Calculated properties

| Formula | Space group | System | Theory | Result |
|---|---|---|---|---|
| C15 TiCo2 | Fd-3m | +3% uniaxial strain along [001], other dimensions held | PBEsol | mean distance to the nearest neighbour 2.457 Å; shortest distance from Co to its first shell of neighbours 2.320 Å; longest distance from Co to its first shell of neighbours 2.356 Å |
| Li2PdP2O7 | Imma | +2.25% uniaxial strain along [100], other dimensions held | PBE | mean distance to the nearest neighbour 1.660 Å; shortest distance from Li to its first shell of neighbours 1.992 Å; longest distance from Li to its first shell of neighbours 2.056 Å |